First-principles data

Task: estimate the HSE06+D3(BJ) result for rhombohedral NbS2 [R-3m].
Answer: elastic constant C13 14.46 GPa, elastic constant C33 79.07 GPa, elastic constant C44 9.73 GPa and Poisson's ratio (Hill average) 0.279

Q: What does GGA-PBEsol give for hexagonal Mn4CuC2As [P-6m2] (on the lattice of Mn4AuC2As)?
A: The elastic constant C13 is 99.12 GPa, the elastic constant C33 is 207.2 GPa, the elastic constant C44 is 60.18 GPa, the largest spin moment on one atom is 2.134 μB, the Poisson's ratio (Hill average) is 0.293 and the longitudinal speed of sound in a polycrystal is 5.730 km/s.

Task: estimate the r²SCAN result for CrMnRh4Al2 [P4/mmm].
Answer: elastic constant C13 156.9 GPa, elastic constant C33 302.6 GPa, elastic constant C44 130.3 GPa, largest spin moment on one atom 3.937 μB, orbital moment of the most magnetic element 0.018 μB and Poisson's ratio (Hill average) 0.282

Task: estimate the GGA-PBEsol result for rhombohedral Zn2SnSiO6 [R3].
Answer: elastic constant C13 134.3 GPa, elastic constant C33 304.2 GPa, elastic constant C44 94.96 GPa, Poisson's ratio (Hill average) 0.297, longitudinal speed of sound in a polycrystal 7.476 km/s and transverse speed of sound in a polycrystal 4.019 km/s

Q: What does GGA-PBEsol give for Mn2Co3Si [P63/mmc]?
A: The elastic constant C13 is 107.6 GPa, the elastic constant C33 is 289.0 GPa, the elastic constant C44 is 70.64 GPa, the largest spin moment on one atom is 3.171 μB, the Poisson's ratio (Hill average) is 0.311 and the longitudinal speed of sound in a polycrystal is 5.964 km/s.

Q: What does GGA-PBEsol give for AlB2-type WB2 [P6/mmm]?
A: The elastic constant C13 is 273.1 GPa, the elastic constant C33 is 418.9 GPa, the elastic constant C44 is 154.5 GPa, the Poisson's ratio (Hill average) is 0.293, the longitudinal speed of sound in a polycrystal is 6.542 km/s and the transverse speed of sound in a polycrystal is 3.542 km/s.

Q: What does r²SCAN give for tetragonal LiPtPd2 [P4/mmm]?
A: The elastic constant C13 is 139.1 GPa, the elastic constant C33 is 216.1 GPa, the elastic constant C44 is 87.07 GPa, the Poisson's ratio (Hill average) is 0.334, the longitudinal speed of sound in a polycrystal is 4.381 km/s and the transverse speed of sound in a polycrystal is 2.190 km/s.

Task: estimate the r²SCAN result for tetragonal FeNi2Al4 [I4/mmm].
Answer: elastic constant C13 106.4 GPa, elastic constant C33 213.1 GPa, elastic constant C44 113.5 GPa, largest spin moment on one atom 1.730 μB, Poisson's ratio (Hill average) 0.244 and longitudinal speed of sound in a polycrystal 7.127 km/s

Q: What does HSE give for tetragonal Hg2Cd5S7 [I-4m2]?
A: The elastic constant C13 is 52.65 GPa, the elastic constant C33 is 73.43 GPa, the elastic constant C44 is 27.65 GPa, the Poisson's ratio (Hill average) is 0.358, the longitudinal speed of sound in a polycrystal is 3.916 km/s and the transverse speed of sound in a polycrystal is 1.840 km/s.

Task: estimate the GGA-PBEsol result for tetragonal W2CoPt2Ni [P4mm].
Answer: elastic constant C13 209.7 GPa, elastic constant C33 370.7 GPa, elastic constant C44 180.5 GPa, largest spin moment on one atom 1.812 μB, Poisson's ratio (Hill average) 0.289 and longitudinal speed of sound in a polycrystal 5.120 km/s

Q: What does GGA-PBEsol give for CdMnSi [P4/nmm] (remark: not the ground state)?
A: The elastic constant C13 is 72.10 GPa, the elastic constant C33 is 214.6 GPa, the elastic constant C44 is 31.31 GPa, the largest spin moment on one atom is 1.754 μB, the Poisson's ratio (Hill average) is 0.327 and the longitudinal speed of sound in a polycrystal is 5.047 km/s.

Task: estimate the r²SCAN result for MgLa2SiS6 [R-3].
Answer: elastic constant C13 38.16 GPa, elastic constant C33 110.0 GPa, elastic constant C44 11.88 GPa, Poisson's ratio (Hill average) 0.371, longitudinal speed of sound in a polycrystal 4.764 km/s and transverse speed of sound in a polycrystal 2.156 km/s

Q: What does GGA-PBEsol give for Mn2Fe5Ga [I4/mmm]?
A: The elastic constant C13 is 183.5 GPa, the elastic constant C33 is 210.7 GPa, the elastic constant C44 is 173.4 GPa, the largest spin moment on one atom is 2.470 μB, the Poisson's ratio (Hill average) is 0.325 and the longitudinal speed of sound in a polycrystal is 5.808 km/s.

Q: What does r²SCAN give for rhombohedral Cd4MgSTe4 [R3m]?
A: The elastic constant C13 is 28.74 GPa, the elastic constant C33 is 70.56 GPa, the elastic constant C44 is 12.19 GPa, the Poisson's ratio (Hill average) is 0.348, the longitudinal speed of sound in a polycrystal is 3.447 km/s and the transverse speed of sound in a polycrystal is 1.664 km/s.

Experimentally, AuSn (P63/mmc) has a Poisson's ratio of 0.3 (δ, bulk specimen, resonance).
Q: What does GGA-PBEsol give for delta-AuSn?
A: The elastic constant C13 is 65.74 GPa, the elastic constant C33 is 169.2 GPa, the elastic constant C44 is 27.88 GPa, the Poisson's ratio (Hill average) is 0.381, the longitudinal speed of sound in a polycrystal is 3.236 km/s and the transverse speed of sound in a polycrystal is 1.419 km/s.

Task: estimate the r2SCAN+D3(BJ) result for rhombohedral Sr2TeBr2 [R-3m].
Answer: elastic constant C13 10.90 GPa, elastic constant C33 20.24 GPa, elastic constant C44 6.94 GPa and Poisson's ratio (Hill average) 0.279

Task: estimate the r²SCAN result for tetragonal Mg2TiPb [P4/mmm] (on the lattice of Mg2TiHg).
Answer: elastic constant C13 49.80 GPa, elastic constant C33 153.2 GPa, elastic constant C44 61.49 GPa, Poisson's ratio (Hill average) 0.245, longitudinal speed of sound in a polycrystal 4.996 km/s and transverse speed of sound in a polycrystal 2.905 km/s

Q: What does r²SCAN give for hexagonal Fe6CGe2 [P-62m]?
A: The elastic constant C13 is 140.9 GPa, the elastic constant C33 is 277.3 GPa, the elastic constant C44 is 114.7 GPa, the largest spin moment on one atom is 2.489 μB, the Poisson's ratio (Hill average) is 0.323 and the longitudinal speed of sound in a polycrystal is 5.970 km/s.

Q: What does GGA-PBEsol give for trigonal YSc4InN6 [P3m1]?
A: The elastic constant C13 is 98.94 GPa, the elastic constant C33 is 390.6 GPa, the elastic constant C44 is 117.5 GPa, the Poisson's ratio (Hill average) is 0.228, the longitudinal speed of sound in a polycrystal is 8.295 km/s and the transverse speed of sound in a polycrystal is 4.923 km/s.

Q: What does r²SCAN give for delafossite AgScO2?
A: The elastic constant C13 is 84.12 GPa, the elastic constant C33 is 355.7 GPa, the elastic constant C44 is 11.19 GPa and the Poisson's ratio (Hill average) is 0.368.

Q: What does GGA-PBEsol give for rhombohedral TaTi3O8 [R-3]?
A: The elastic constant C13 is 210.7 GPa, the elastic constant C33 is 300.8 GPa, the elastic constant C44 is 99.51 GPa, the largest spin moment on one atom is 0.165 μB, the Poisson's ratio (Hill average) is 0.348 and the longitudinal speed of sound in a polycrystal is 7.623 km/s.

Task: estimate the r²SCAN result for tetragonal SrS3 [P-42_1m].
Answer: elastic constant C13 18.91 GPa, elastic constant C33 74.50 GPa, elastic constant C44 22.56 GPa, Poisson's ratio (Hill average) 0.250, longitudinal speed of sound in a polycrystal 4.779 km/s and transverse speed of sound in a polycrystal 2.761 km/s

Q: What does r²SCAN give for tetragonal Ca3BeN2O [P4/mmm]?
A: The elastic constant C13 is 49.17 GPa, the elastic constant C33 is 227.0 GPa, the elastic constant C44 is 28.32 GPa, the Poisson's ratio (Hill average) is 0.280, the longitudinal speed of sound in a polycrystal is 7.609 km/s and the transverse speed of sound in a polycrystal is 4.204 km/s.

Q: What does r²SCAN give for tetragonal Mn4Co3Ni [P4/mmm]?
A: The elastic constant C13 is 137.5 GPa, the elastic constant C33 is 302.1 GPa, the elastic constant C44 is 132.1 GPa, the largest spin moment on one atom is 3.471 μB, the orbital moment of the most magnetic element is 0.007 μB and the Poisson's ratio (Hill average) is 0.262.

Task: estimate the GFN1-xTB (tight binding) result for BeCu2I4 [I-42m].
Answer: elastic constant C13 22.21 GPa, elastic constant C33 45.38 GPa, elastic constant C44 20.10 GPa, Poisson's ratio (Hill average) 0.270, longitudinal speed of sound in a polycrystal 3.009 km/s and transverse speed of sound in a polycrystal 1.688 km/s

Task: estimate the r²SCAN result for trigonal Sr3As2 [P-3m1] (remark: doubtful: it relaxed to a cell whose proportions differ from the given one's by over 8%).
Answer: elastic constant C13 29.79 GPa, elastic constant C33 21.96 GPa, elastic constant C44 29.65 GPa, Poisson's ratio (Hill average) 0.295, longitudinal speed of sound in a polycrystal 3.258 km/s and transverse speed of sound in a polycrystal 1.756 km/s

Task: estimate the GGA-PBEsol result for RbSrSb [P63/mmc].
Answer: elastic constant C13 14.02 GPa, elastic constant C33 37.52 GPa, elastic constant C44 21.55 GPa, Poisson's ratio (Hill average) 0.218, longitudinal speed of sound in a polycrystal 3.297 km/s and transverse speed of sound in a polycrystal 1.980 km/s

Task: estimate the GGA-PBEsol result for trigonal Cd3MgSSe3 [P3m1].
Answer: elastic constant C13 38.48 GPa, elastic constant C33 81.40 GPa, elastic constant C44 13.35 GPa, Poisson's ratio (Hill average) 0.368, longitudinal speed of sound in a polycrystal 3.866 km/s and transverse speed of sound in a polycrystal 1.768 km/s

Task: estimate the r²SCAN result for rhombohedral Au3NbS3Se [R3m].
Answer: elastic constant C13 28.36 GPa, elastic constant C33 54.67 GPa, elastic constant C44 25.05 GPa, Poisson's ratio (Hill average) 0.281, longitudinal speed of sound in a polycrystal 3.049 km/s and transverse speed of sound in a polycrystal 1.682 km/s

Task: estimate the r2SCAN+rVV10 result for tetragonal KPb2F5 [I4/mmm].
Answer: elastic constant C13 14.79 GPa, elastic constant C33 41.70 GPa, elastic constant C44 16.89 GPa, Poisson's ratio (Hill average) 0.254, longitudinal speed of sound in a polycrystal 3.150 km/s and transverse speed of sound in a polycrystal 1.810 km/s

Task: estimate the HSEsol result for tetragonal TiNi2Ga [P4/mmm].
Answer: elastic constant C13 131.7 GPa, elastic constant C33 254.3 GPa, elastic constant C44 71.81 GPa, Poisson's ratio (Hill average) 0.333, longitudinal speed of sound in a polycrystal 5.820 km/s and transverse speed of sound in a polycrystal 2.911 km/s

Q: What does HSE give for trigonal CaRhO6Br [P312]?
A: The elastic constant C13 is 58.52 GPa, the elastic constant C33 is 130.9 GPa, the elastic constant C44 is 46.87 GPa, the Poisson's ratio (Hill average) is 0.286, the longitudinal speed of sound in a polycrystal is 6.442 km/s and the transverse speed of sound in a polycrystal is 3.529 km/s.